Computed values

r2SCAN predicts that an In atom (bonded to 5 O; 3.44 Å from the defect) at interstitial H (charge +1; as a hydroxyl; nearest metals Zn at 2.3 Å, Ga at 2.5 Å, In at 2.6 Å, In at 3.4 Å and In at 3.4 Å) in a-In–Ga–Zn–O with cation ratio In:Ga:Zn = 4:1:1 (remark: such values missed their lab check, which had only other elements; a learned potential made the glass; includes a lasting rearrangement of the glass) has an indium-115 quadrupolar coupling C_Q of 247 MHz and an asymmetry ηQ of the quadrupole coupling tensor of 0.04.
transition-state theory with Eckart tunneling on ωB97M-V//ωB97X-D3(BJ) predicts that the gas-phase protolysis WH(O)2Cl + H2 → WH2(O)2 + HCl (remark: this method missed its lab check on rates) has a log10 of the per-collision reaction probability at 100 °C in the high-pressure limit of -22.5, a log10 of the per-collision reaction probability at 200 °C in the high-pressure limit of -18.5, a log10 of the per-collision reaction probability at 300 °C in the high-pressure limit of -15.9 and a log10 of the per-collision reaction probability at 400 °C in the high-pressure limit of -14.1.
r2SCAN predicts that AlAs in F-43m (in shear on (001) along [100], other stresses relaxed) has a shortest Al–As bond length at peak stress among bonds present in the unstrained crystal of 2.41 Å and a longest Al-As distance at maximum stress among pairs that are neighbours in the undeformed lattice of 2.60 Å.
HSE06 on r²SCAN geometries predicts that an In atom (bonded to 5 O; 2.50 Å from the defect) at interstitial H (charge -1; as a hydroxyl; nearest metals Zn at 2.4 Å, In at 2.5 Å, In at 2.5 Å, Ga at 2.7 Å and Ga at 2.7 Å) in amorphous In-Ga-Zn oxide (In:Ga:Zn = 2:3:1) (remark: such values missed their lab check, which had only other elements; a learned potential made the glass; metals trap two of the electrons, and in HSE06 such forms are almost never as stable as charge +1) has an indium-115 quadrupolar coupling C_Q of 138 MHz.
HSE06 gives Os on Ga's site in InGaZnO4 in P2/m (Ga and Zn ordered in rows, charge 0, spin 3/2, about Cs symmetry) a total net spin on gallium atoms of 0.03 electrons, a total net spin on indium atoms of 0.01 electrons, a total net spin on oxygen atoms of 0.68 electrons, a total net spin on osmium atoms of 2.20 electrons and a total net spin on zinc atoms of 0.07 electrons.
optB86b-vdW on r²SCAN geometries gives V on Ru's site in Ru2Al3 in I4/mmm (remark: not checked against measurements) a heat of solution of vanadium (references: bulk V and bulk Ru) of 1.49 eV.
HSE06 predicts that Zr on Hf's site in HfO2 in Pca21 (net spin 0 μB at charge 0 and 1 μB at charge -1) (remark: from an extrapolated curve; such barriers missed their lab check, and real ones can be far lower) has an electron capture barrier Eb (classical, CCD, initial charge state q = 0) of 0.05 eV and a Marcus electron-capture barrier, q = 0 of 0.06 eV.
TASK on r²SCAN geometries gives Ia-3 In2O3 with 9.5×10²⁰ Se atoms/cm³ occupying 3.12% of the In positions (periodic array of neutral dopants, site beside 6 O, at the undoped r2SCAN lattice, site symmetry 1, no spin-orbit coupling) (remark: not checked against measurements; another form is close in energy, and other methods may prefer it) a M_rms·V_cell for dopant scattering of electrons (q = 0.62 Å⁻¹, states 1.21 eV from Ec) of 96 eV Å³.
PBEsol ΔSCF on r²SCAN+rVV10 geometries predicts that an N atom (in C12H31GaN3; bonded to 2 C and Ga; accepting an H bond from O) of reacted Ga(NEt2)3 (turned into C12H31GaN3 (with H from the slab, on O)) on α-cristobalite SiO2(101) with 4.9 single silanols per nm² (coverage 0.61 per nm²) (remark: not checked against measurements; other products may be lower) has a core-level N 1s binding-energy shift (relative to N bonded to 2 C and Ga in gaseous Ga(NEt2)3) of 0.52 eV.
r2SCAN gives a Ga atom (bonded to 4 O; 2.32 Å from the defect) at interstitial H (charge +1; as a hydroxyl; nearest metals Ga at 2.3 Å, Ga at 2.6 Å, In at 2.7 Å, Zn at 3.0 Å and Ga at 3.2 Å) in a-In–Ga–Zn–O with cation ratio In:Ga:Zn = 1:4:1 (remark: not checked against measurements; a learned potential made the glass; without the cell's charged background, about 0.2 eV higher per unit of positive charge; with the core hole its sign may differ) a Ga 1s XPS binding energy shift (initial-state approximation) referenced to the mean of all Ga sites in the defect-free film of 0.63 eV and a defect-induced initial-state shift in the Ga 1s binding energy of the same atom of 0.49 eV.
harmonic transition-state theory on r²SCAN+rVV10//rev-vdW-DF2 predicts that the reaction ZrHCpCl2* + H* → ZrCpCl2* + H2* on Al-terminated D023-ZrAl3(110) (remark: the same calculation in rev-vdW-DF2 missed its lab check on barriers; a lower minimum lies just before the saddle) has a log10(kf/s⁻¹) at 200 °C, per site at unit coverages of -2.1, a log10(kf/s⁻¹) at 300 °C, per site at unit coverages of 0.6 and a log10(kf/s⁻¹) at 400 °C, per site at unit coverages of 2.6.
r²SCAN molecular dynamics predicts that one impact of a neutral 25 eV Ar atom on GaN(0001), with three Cl for every four top Ga atoms (incident along the normal, aimed at a point 0.1 Å from the highest atom, which is Cl, on a line that passes 0.13 Å from Cl 2.1 Å above the top and 0.40 Å from Ga at the top, slab at 0 K) (remark: not checked against measurements; one trajectory, not a mean) has a N_broken, slab bonds still broken between remaining atoms after relaxing of 6 and a number of bonds formed in the slab between the remaining atoms after relaxation of 5.
HSE06 gives a vacancy of Zn in zinc-blende ZnSe in F-43m (net spin 1 μB at charge -1 and 0 μB at charge -2) a (2-/1-) CTL above the VBM of 0.66 eV and a (2-/1-) CTL below the CBM of 1.76 eV.
r2SCAN predicts that an In atom (with a share of the trapped electrons; neighbours O at 2.15, 2.25, 2.37 and 2.55 Å; nearest metal In at 3.16 Å; 2.63 Å from the defect) at interstitial H (charge -1; as a hydroxyl; nearest metals In at 2.6 Å, Ga at 2.6 Å, In at 2.6 Å, In at 2.6 Å and Ga at 2.9 Å) in amorphous In-Ga-Zn oxide (In:Ga:Zn = 3:2:1) (remark: a learned potential made the glass; it may ionize in a larger cell; metals trap two of the electrons, and in HSE06 such forms are almost never as stable as charge +1) has an additional s electron count in the atom's sphere compared with its defect-free value of 0.21.
PBE0-D3(BJ) on r²SCAN+rVV10 geometries predicts that the reaction Ge-S + HCl → Ge-Cl + H-S of one molecule with one Ge-S bond in GeS2 in non-crystalline form (at one 2.34 Å bond picked for a low transition state, with the attacked Ge bonded to 2 S, and the leaving S to 2 Ge at an angle of 83° to the bond) (remark: barely checked against measurements; a learned potential made the glass; probably about 0.2 eV too low, to judge by coupled cluster on molecules) has a transition-state energy relative to the gas-phase molecule and pristine glass of 0.17 eV and an Ea (from the molecule's lowest state next to the bond) of 0.27 eV.
RPBE//rev-vdW-DF2 gives the reaction Ir(C2H4)2(acac)* → Ir(C2H4)(acac)* + C2H4* on Ir(111) precovered with 5.6 CO per nm² (1.61 nm² cell, acac: acetylacetonate) (remark: the reactant is unbound in this method, so this means little) an activation energy from the adsorbed reactant of 0.60 eV.
r2SCAN predicts that the (C_{N} + H_{i}) complex in AlN (charge +1, Cs symmetry, local vibrational mode: the 2nd highest of 2, a bend or wag of H across its bond to C) (remark: may lie within the host's longitudinal optical band) has a harmonic wavenumber of 918 1/cm.
r²SCAN ΔSCF on r²SCAN+rVV10 geometries gives an F atom (bonded to Ti, and to Ru of the surface; F-Ti 1.93 Å, F-surface Ru 2.19 Å; one of 2 alike) of intact adsorbed TiF4 on pristine Ru(0001) (coverage 0.99 per nm²) (remark: its lab check passed, but had no case like this) a F 1s core-level binding energy relative to EF (calibrated against one experimental peak) of 683.74 eV.
r²SCAN molecular dynamics predicts that a recoiling B atom in BN in F-43m (bonded to 4 N, 184-atom cell at 0 K, kicked along [1 1 0.17], 28° from pointing at a bonded neighbour, on a line that passes 0.3 Å from the B atom 2.5 Å ahead) (remark: not checked against measurements; from the kinematics of one head-on collision with a free atom) has a minimum incident Xe ion energy to transfer the threshold displacement energy (any surviving defect) of 175 eV and a minimum incident electron energy to transfer the threshold displacement energy (any surviving defect) of 202 keV.
r2SCAN gives WC in P-6m2 (WC-type structure, in biaxial tension in (0001), equal strains in the plane, free along its normal) (remark: past the first instability in r2SCAN) an εzz at εxx = εyy = 16% of -4.2 %, an εzz at εxx = εyy = 18% of -4.8 %, an εzz at εxx = εyy = 20% of -5.5 % and an εzz at εxx = εyy = 22% of -7.0 %.
harmonic transition-state theory on optB88-vdW//rev-vdW-DF2 gives the reaction Ni(Me-amd)2* → Ni(CH3NC(CH3)NCH2)(Me-amd)* + H* on Al/Ni-terminated NiAl(110) precovered with 2.4 Me-amd per nm² (1.64 nm² cell, Me-amd: N,N'-dimethylacetamidinate) (remark: the same calculation in rev-vdW-DF2 missed its lab check on clean surfaces' barriers; any barrier to entering the layer is left out; may be too fast, as any rise to the separated fragments isn't counted) a log10 γ (reaction probability per gas-phase collision with the surface, no blocking by the layer, 300 °C) of -5.5.
r²SCAN+rVV10 gives one Ti atom on free-standing pristine monolayer 1H-WSe2, at 2% biaxial tension (at the transition state for passing through) a structural deformation energy of the sheet of 5.09 eV.
HSE06-D3(BJ) on r²SCAN+rVV10 geometries predicts that one Br atom on free-standing pristine monolayer 1H-WS2 (remark: barely checked against measurements) has an energy required to remove the atom from its most stable site to the free-atom state of 0.71 eV and an E(adsorbed) − E(sheet) − ½E(Br2), deepest site of 0.44 eV.
LAK ΔSCF on r²SCAN geometries predicts that the metal atom (of those within 4 Å) whose 1s level changes most at an O vacancy (charge +2) in amorphous GaZnO_x (Ga/Zn = 1/1) (remark: not checked against measurements; a learned potential made the glass; without the cell's charged background, about 0.2 eV higher per unit of positive charge; most sites include a lasting rearrangement of the glass) has a Zn 2p ⟨ΔEb⟩ over 27 Zn sites (zero at the mean Zn binding energy of the film without defects) of 0.50 eV, a Zn 2p XPS binding-energy shift from the element's average in the defect-free film (lowest of 27 sites occupied by Zn) of -0.64 eV, a Zn 2p binding energy minus its mean over Zn atoms in the defect-free film, highest of 27 sites where the atom in question is Zn of 1.31 eV, a Zn 2p core-level shift (CLS) averaged over the 7 sites with 3 O as bonded neighbours and referenced to the mean Zn binding energy in the defect-free film of 0.86 eV and a Zn 2p core-level shift (CLS) averaged over the 20 sites with 4 O as bonded neighbours and referenced to the mean Zn binding energy in the defect-free film of 0.37 eV.